Computed values

Ru(0001) surface with a 1/4 ML p(2×2) oxygen adlayer in hcp hollow sites, surface Ru atom (bonded to 9 Ru, and to I of the adsorbate; 1.2 Å below the adsorbate-free surface's top heavy atom; one of 2 alike) beside intact adsorbed HfI4, at a coverage of 0.99/nm² by r2SCAN on r2SCAN+rVV10 geometries (remark: partly dissociated, with a bond stretched by over 18%; a bond of the surface opens) → Bader charge of Ru (ground state) 0.02 e, Bader charge of Ru (with the core hole, counting its charge) -0.27 e, range of the initial-state Ru 3d5/2 shifts over the like atoms (highest less lowest) 0.07 eV
gas-phase reaction Si(CH3)3(NHSi(CH3)3) + Si(NH2)4 → Si(CH3)3(NHSi(NH2)3) + Si(CH3)3(NH2), second reactant: a molecular model of an amino group; surface modeled: silicon nitride by PW6B95-D3(BJ)//ωB97X-D3(BJ) (remark: not checked against measurements) → reaction enthalpy at 298 K 1.7 kJ/mol
methylated amorphous SiO2 (a model of SiOCH), with 2.8 Si-CH3 and 1.4 OH per nm², reaction [C5H8O2]H* + RuO4 → [C5H8O2]ORuO2(OH)* at a full inhibitor layer of pivalic acid (bound by tBuCOOH + OH* → C5H9O2* + H2O; 0.7 per nm²), 1.45 nm² cell by r2SCAN+rVV10 (remark: not checked against measurements; one patch of a glass that a learned potential made; the slab may have a lower form) → transition-state energy (relative to the separated reactants) 0.63 eV, activation barrier (from the adsorbed state) 1.24 eV, reaction energy (from the separated reactants to the adsorbed products) -1.35 eV
beta-silicon nitride, C_Si center, charge +1, spin 1/2, about Cs symmetry, nucleus: N with 2 Si at 1.72 to 1.73 Å, with the most spin by hybrid DFT (HSE06) → isotropic ¹⁴N hyperfine coupling a 24.9 MHz, axial ¹⁴N hyperfine coupling b (A∥ = a + 2b) 37.4 MHz, quadrupole coupling eQVzz/h of ¹⁴N 5.09 MHz, field-gradient asymmetry η 0.62, net spin on the atom (in its Voronoi cell) 0.786 electrons, net s spin on the atom (in its PAW sphere) 0.019 electrons
SrSn [Cmcm], axes c < a < b by PBEsol + Boltzmann transport with electron-phonon scattering (remark: the same calculation in r2SCAN missed its lab check) → phonon-limited resistivity at 295 K (along a) 39.4 μΩ cm, phonon-limited resistivity at 295 K (along b) 82.8 μΩ cm, phonon-limited resistivity at 295 K (along c) 28.0 μΩ cm, phonon-limited resistivity at 295 K (from the conductivity's mean over directions) 41.0 μΩ cm, electron mean free path at 295 K, as ρλ over the phonon-limited resistivity 7.63 nm
MgZn7Se8 [F-43m], Ti_Mg center, ordered alloy by hybrid DFT (HSE06) (remark: less sure for a partly filled d or f shell; the host's gap may be too narrow; this method missed its lab check) → transition level above valence band (+2/+1) 0.39 eV, transition level below conduction band (+2/+1) 2.11 eV, transition level above valence band (+1/0) 1.52 eV, transition level below conduction band (+1/0) 0.98 eV
aqueous conversion of [Si(C2O4)2(OH)(H2O)]⁻ (octahedral, singlet, ligand bound by 4 carboxyl O) to [Si(C2O4)2(OH)]⁻ (trigonal bipyramidal, singlet, ligand bound by 4 carboxyl O), balanced by liquid water; ligand, in any protonation state: oxalate by ωB97M-V/SMD//B3LYP-D4 with 12 explicit outer waters and a learned potential's vibrations (remark: not checked against measurements; unsure by about 10 kJ/mol) → standard Gibbs energy change at 25 °C 18.0 kJ/mol
adsorbed cyclo[C(CH2CH3)CH2CH2CHCH] on the Ru/Si-terminated CsCl-type RuSi(110) surface by r2SCAN+rVV10//rev-vdW-DF2 (remark: the same calculation in rev-vdW-DF2 missed its lab check) → formation energy (against CH4(g) and H2(g)) 6.21 eV
I in place of one Co atom 3.8 Å below the Si-terminated CoSi2(111) surface by RPBE on rescaled rev-vdW-DF2 geometries (remark: the same calculation in rev-vdW-DF2 missed its lab check on pure metals; the thin clean slab is slightly more stable with its upper planes slid) → substitution energy (I taken from gaseous HI minus ½ H2, Co returned to ferromagnetic solid Co) 5.02 eV
CH3CH2C(O)CHCHCHCH* + O* → CH3CHC(O)CHCHCHCH* + OH* on Ni(111) by RPBE//rev-vdW-DF2 (remark: not checked against measurements; close to its periodic image, so may depend on the cell's size) → reaction energy (each species adsorbed separately) 0.22 eV
short-circuited SrRuO3/BaTiO3/SrRuO3 (001) capacitor with a tetragonal P4mm film and RuO2-terminated electrodes, 17 cation layers, BaO-terminated, -1% biaxial strain, cubic perovskite SrRuO3 strained to match the film, abrupt interfaces, single domain by PBEsol on r2SCAN+rVV10 geometries (remark: the same calculation in HSE06 missed its lab check; sensitive to spin; a band edge is near the Fermi level in r2SCAN+rVV10, so carriers may spill into the film) → electron barrier (interface that the polarization points away from) 0.86 eV, electron barrier (interface that the polarization points toward) -0.02 eV, hole barrier (interface that the polarization points away from) 0.96 eV, hole barrier (interface that the polarization points toward) 1.85 eV
monoclinic hafnia, vanadium on the Hf site, most favourable atomic arrangement for each defect charge by hybrid DFT (HSE06) (remark: not checked against measurements) → transition level above valence band (+1/0) 1.59 eV, pressure coefficient of the transition level's height above the valence band (+1/0) -12 meV/GPa, pressure coefficient of the transition level's depth below the conduction band (+1/0) 13 meV/GPa